First-principles data

## tetragonal (P42/nmc) ZrO2 with Sc on 12.5% of the cation sites and compensating vacancies on 3.12% of the O sites, clamped to the polar phase's (111) plane at +2% biaxial strain, in its own lowest orientation, one quasi-random Zr28Sc4O62 cell
r2SCAN+rVV10 results
remark: this method missed its lab check; the tetragonal cell is distorted, and is tetragonal only on average
ε_r^S (static, mean): 36.6
static permittivity normal to the film at fixed strain, with its fourfold axis at about 55° to the film's normal: 25.5
lowest principal static κ at fixed strain: 21.6
intermediate principal value of the clamped static dielectric tensor: 31.2
highest principal component of the static clamped-strain permittivity: 56.8

## clean (111) surface of copper, C atom (in C8H24N4Ta; bonded to 3 H and N; one of 8 alike) of the adsorbed product of the step Ta(NMe2)5 → Ta(NMe2)4* + NMe2*, surface concentration Γ = 1.14 nm⁻²
r2SCAN ΔSCF on r2SCAN+rVV10 geometries results
remark: its lab check passed, but had no case like this; the product may have lower forms; the hole is probably overscreened in this small cell
C 1s core-level binding energy (CLBE, Fermi-level reference, aligned to one measured peak): 286.27 eV

## the second intermediate in the aqueous cleavage of the Si-H bond of SiH(NH2)2-H (a cluster model of hydrogen-rich nitride or polysilazane) by water, 3 further explicit waters, in pure water, associative path; at this point: adduct
ωB97M-V/SMD//B3LYP-D4 results
Wiberg bond index (WBI) for the Si-H bond to the departing group: 0.85
central Si atomic charge (IAO): 1.28 e
q_IAO(leaving H): -0.23 e
WBI of the newly formed Si–O bond: 0.58

## anatase polymorph of TiO2 doped substitutionally with 1 Pb (for Ti) and interstitially with 2 H per 16 formula units, minimum-energy configuration among those examined, no residual stress, sp. gr. C2, anatase parent-cell axes (a ≤ b), monodomain at constant strain and 0 K
r2SCAN+rVV10 with PBEsol's Born charges and ε∞ results
remark: this method missed its lab check
minimum principal static relative permittivity: 27.9
principal static dielectric constant ε_2 (ε_1 ≤ ε_2 ≤ ε_3): 42.5
largest principal zero-frequency dielectric constant: 45.2

## reaction MoCp2Cl2* → Mo(cyclo[CCHCHCHCH])CpCl2* + H* on Mo(110) precovered with 9.1 CO per nm², simulation cell of 1.75 nm² in the surface plane
harmonic transition-state theory on r2SCAN+rVV10//rev-vdW-DF2 results
remark: the same calculation in rev-vdW-DF2 missed its lab check on clean surfaces' barriers; an adsorbed state may be short-lived; may be too fast, as any rise to the separated fragments isn't counted
log10 of the forward rate constant in s⁻¹ at 200 °C: 0.0
log10 of the forward rate constant in s⁻¹ at 300 °C: 2.2
log10 of the forward rate constant in s⁻¹ at 400 °C: 3.7

## baddeleyite (ZrO2), substitutional Nb impurity at the Zr site complexed with a substitutional C impurity at the O site, charge 0, spin 1/2, on the O site with 4 Zr at a mean 2.21 Å, about C1 symmetry, nucleus: Nb with 6 O at 1.94 to 2.33 Å and 1 C at 2.01 Å, part of the defect, 2.01 Å from the atom with the most spin
DD-PBE0 on HSE06 geometries results
remark: this charge is never the stable one
∫(ρ↑ − ρ↓) dV over the atom's Voronoi cell: -0.013 electrons

## antipolar Pbca phase of Hf0.5Zr0.5O2 with 12.5% cation-site Ta and 6.25% anion-site N substitution, σ = 0, single SQS configuration, Hf14Zr14Ta4O60N4
r2SCAN+rVV10 results
mean Ta charge state from Bader partitioning, positive for electron loss: 2.94 e
mean Hf charge state from Bader partitioning, positive for electron loss: 2.72 e
mean Zr charge state from Bader partitioning, positive for electron loss: 2.67 e
mean N charge state from Bader partitioning, positive for electron loss: -1.63 e
mean O charge state from Bader partitioning, positive for electron loss: -1.35 e

## interstitial hydrogen in amorphous aluminum tin zinc oxide (Al:Sn:Zn = 1:2:4), site mean
DFT (r2SCAN) results
remark: a learned potential made the glass; not checked against measurements; leaves out levels buried in the valence band, so may be too shallow; some of its traps are shallow in r2SCAN, and may ionise in a larger cell
occupied defect-level position referred to E_CBM (Kohn-Sham), q = -1, as a hydroxyl beside two trapped electrons: -0.65 eV